tetragonal tantalum (space group P4$_2$/mnm) was studied in r2SCAN, where its average DOS within approximately ±0.4 eV of the Fermi level equals 0.790 states/eV per atom.
orthorhombic SnMoS$_4$ (space group Imma) (pressure: 1 GPa) was studied in WC, where its average DOS within approximately ±0.4 eV of the Fermi level equals 0.486 states/eV per atom.
Within PBEsol, V2WMoTe8 (space group Pmm2) (+0.75% biaxial strain in the (010) plane) (remark: doubtful) is found to have an average DOS within approximately ±0.4 eV of the Fermi level of 0.530 states/eV per atom.
Within WC, trigonal Ag$_5$Pb$_2$O$_6$ (space group P$\bar{3}$1m) ((11$\bar{2}$0) plane strained biaxially by -0.5%) is found to have an average DOS within approximately ±0.4 eV of the Fermi level of 0.118 states/eV per atom.
tetragonal CoFe$_2$Pt (space group P4/mmm) was studied in PBE (remark: not the ground state), where its average DOS within approximately ±0.4 eV of the Fermi level equals 1.101 states/eV per atom and its largest on-site spin moment equals 2.640 Bohr magnetons.
Within LDA, trigonal In$_2$AlP$_3$ (space group P$\bar{3}$m1) (P3m1 ordering, 17% unlike pairs) is found to have an average DOS within approximately ±0.4 eV of the Fermi level of 0.413 states/eV per atom.
Within LAK, trigonal ordered Hf$_{1.5}$Zr$_{0.5}$NbN$_3$ (space group P3m1) ((0001) plane strained biaxially by +2.4%) is found to have an average DOS within approximately ±0.4 eV of the Fermi level of 0.383 states/eV per atom.
Within LDA, orthorhombic TaW$_2$MoS$_8$ (space group Pmm2) (-2% uniaxial deformation along [100]) is found to have an average DOS within approximately ±0.4 eV of the Fermi level of 0.274 states/eV per atom, a strain energy of 5.171 meV/atom and a uniaxial tensile stress (negative in compression) of -5.067 GPa.
Within r2SCAN, orthorhombic ordered Mn$_2$In$_{0.5}$Al$_{0.5}$B$_2$ (space group Cmmm) (spin polarisation off) is found to have an average DOS within approximately ±0.4 eV of the Fermi level of 0.576 states/eV per atom.
Within r2SCAN, trigonal Hg$_2$Sb$_2$Te$_5$ (space group P3m1) (P3m1 ordering, 43% unlike pairs) is found to have an average DOS within approximately ±0.4 eV of the Fermi level of 0.408 states/eV per atom.
Within PBEsol, VO2 (space group I4/mmm) (+3% uniaxial strain along [001], other dimensions held) is found to have an average DOS within approximately ±0.4 eV of the Fermi level of 0.481 states/eV per atom, a spin polarisation near the Fermi level of 59.71 %, a largest on-site spin moment of 0.736 Bohr magnetons, a strain energy of 8.011 meV/atom and a uniaxial tensile stress (negative in compression) of 3.833 GPa.
orthorhombic ReS8W3 (space group Pmm2) (uniaxial strain ∥ [001]: -1.2%) was studied in PBE+D3(BJ), where its average DOS within approximately ±0.4 eV of the Fermi level equals 0.228 states/eV per atom, its strain energy equals 1.586 meV/atom and its uniaxial tensile stress (negative in compression) equals -2.478 GPa.
hexagonal WCu$_5$ (space group P6$_3$22) was studied in WC, where its average DOS within approximately ±0.4 eV of the Fermi level equals 0.658 states/eV per atom.
Within r2SCAN, cubic In$_2$Os$_2$O$_7$ (space group Fd$\bar{3}$m) is found to have an average DOS within approximately ±0.4 eV of the Fermi level of 0.255 states/eV per atom, a spin polarisation near the Fermi level of -95.73 % and a largest on-site spin moment of 1.623 Bohr magnetons.
Within PBEsol, monoclinic ordered As$_2$Se$_{0.5}$S$_{0.5}$ (space group Pc) is found to have an average DOS within approximately ±0.4 eV of the Fermi level of 0.353 states/eV per atom.
orthorhombic RhPtO$_4$ (space group Pmmm) ((001) plane strained biaxially by +1.2%) was studied in optB88-vdW, where its average DOS within approximately ±0.4 eV of the Fermi level equals 0.600 states/eV per atom.
orthorhombic iridium(III) oxide (Ir$_2$O$_3$) (space group Pnma) was studied in PBE, where its average DOS within approximately ±0.4 eV of the Fermi level equals 0.868 states/eV per atom.
PdAuAg6In4 (space group Cm) was studied in LDA, where its average DOS within approximately ±0.4 eV of the Fermi level equals 0.292 states/eV per atom.
Within PBEsol, monoclinic TaAsO (space group C2/m) is found to have an average DOS within approximately ±0.4 eV of the Fermi level of 0.293 states/eV per atom.
VSn2 (space group Fddd) (+1.6% uniaxial strain along [010]) was studied in WC, where its average DOS within approximately ±0.4 eV of the Fermi level equals 0.702 states/eV per atom.
InB5AsSb5 (space group Cm) was studied in r2SCAN, where its average DOS within approximately ±0.4 eV of the Fermi level equals 0.097 states/eV per atom.
orthorhombic Ag$_5$In$_3$Sb$_4$ (space group Pmm2) (+1.6% (001) biaxial strain, out-of-plane dimension fixed) was studied in PBEsol, where its average DOS within approximately ±0.4 eV of the Fermi level equals 0.387 states/eV per atom, its strain energy equals 4.532 meV/atom and its mean in-plane stress σ$_∥$ (positive = tensile) equals 1.897 GPa.
CrTiCN (space group Cm) (+3.6% uniaxial strain along [010]) was studied in LAK, where its average DOS within approximately ±0.4 eV of the Fermi level equals 0.096 states/eV per atom, its largest on-site spin moment equals 2.603 Bohr magnetons, its strain energy equals 18.18 meV/atom and its uniaxial tensile stress (negative in compression) equals 16.18 GPa.
orthorhombic Sc$_3$Co$_2$Ge$_3$ (space group Cmcm) (+2% (001) biaxial strain, out-of-plane dimension fixed) was studied in LAK, where its average DOS within approximately ±0.4 eV of the Fermi level equals 0.596 states/eV per atom.
hexagonal ZrCo$_6$Ge$_3$Si$_3$ (space group P$\bar{6}$m2) (pressure: 6 GPa) was studied in PBEsol, where its average DOS within approximately ±0.4 eV of the Fermi level equals 0.642 states/eV per atom.
Within PBE, rhombohedral cobalt aluminide (CoAl) (space group R$\bar{3}$m) (C2/m-ordered) is found to have an average DOS within approximately ±0.4 eV of the Fermi level of 0.907 states/eV per atom, a spin polarisation near the Fermi level of -38.50 %, a largest on-site spin moment of 0.765 Bohr magnetons and a total-energy difference E − E(ordered R$\bar{3}$m) of -0.006 meV/atom.
Within LAK, tetragonal ordered Hf$_{0.5}$Ti$_{0.5}$V$_2$H$_4$ (space group I$\bar{4}$) (pressure: 16 GPa) is found to have an average DOS within approximately ±0.4 eV of the Fermi level of 0.411 states/eV per atom.
orthorhombic BaCuF$_4$ (space group Cmc2$_1$) was studied in PBE, where its average DOS within approximately ±0.4 eV of the Fermi level equals 0.336 states/eV per atom.
tetragonal VSbO$_3$ (space group P4mm) was studied in rev-vdW-DF2 (remark: not the ground state), where its average DOS within approximately ±0.4 eV of the Fermi level equals 0.548 states/eV per atom and its largest on-site spin moment equals 1.224 Bohr magnetons.
Within WC, beta-pyrochlore RbOs$_2$O$_6$ ((001) plane strained biaxially by +2%) is found to have an average DOS within approximately ±0.4 eV of the Fermi level of 0.608 states/eV per atom.
Hf3Mo3C4Si2 (space group P-3m1) (on the lattice of Ti3Mo3C4Si2) was studied in PBE, where its average DOS within approximately ±0.4 eV of the Fermi level equals 0.418 states/eV per atom.
Within PW91, monoclinic ordered Hf$_{0.5}$Ti$_{0.5}$VSi$_4$ (space group Cm) ((001) plane strained biaxially by +1%) is found to have an average DOS within approximately ±0.4 eV of the Fermi level of 0.483 states/eV per atom.